First-principles data

the water-solvated [WO2(C2H4O2)2(OH)2] complex (octahedral, singlet, ligand bound by 2 carboxyl O, protonated at carboxyl O ×2; ligand, in any protonation state: acetate) was studied in B3LYP-D4/C-PCM with 12 explicit outer waters, where its mean bond length from W to the ligand's carboxyl O equals 2.302 Å, its mean bond length from W to oxo equals 1.742 Å, its mean bond length from W to hydroxide equals 1.950 Å, its number of hydrogen bonds donated to the outer waters equals 2 and its number of hydrogen bonds accepted from the outer waters equals 4.

WO2(C2H3O2)2(OH)2²⁻ (aq) (octahedral, singlet, ligand bound by 2 carboxyl O; ligand, in any protonation state: acetate) was studied in B3LYP-D4/C-PCM with 12 explicit outer waters, where its mean bond length from W to the ligand's carboxyl O equals 2.245 Å, its mean bond length from W to oxo equals 1.752 Å, its mean bond length from W to hydroxide equals 1.955 Å, its number of hydrogen bonds donated to the outer waters equals 0.00 and its number of hydrogen bonds accepted from the outer waters equals 10.

Within B3LYP-D4/C-PCM with 12 explicit outer waters, WO2(C3H2O4)(OH)2²⁻ (aq) (octahedral, singlet, ligand bound by 2 carboxyl O; ligand, in any protonation state: malonate) is found to have a mean bond length from W to the ligand's carboxyl O of 2.176 Å, a mean bond length from W to oxo of 1.766 Å, a mean bond length from W to hydroxide of 1.945 Å, a number of hydrogen bonds donated to the outer waters of 2 and a number of hydrogen bonds accepted from the outer waters of 8.

WO2(C2O4)(OH)2²⁻ (aq) (octahedral, singlet, ligand bound by 2 carboxyl O; ligand, in any protonation state: oxalate) was studied in B3LYP-D4/C-PCM with 12 explicit outer waters, where its mean bond length from W to the ligand's carboxyl O equals 2.228 Å, its mean bond length from W to oxo equals 1.752 Å, its mean bond length from W to hydroxide equals 1.957 Å, its number of hydrogen bonds donated to the outer waters equals 2 and its number of hydrogen bonds accepted from the outer waters equals 8.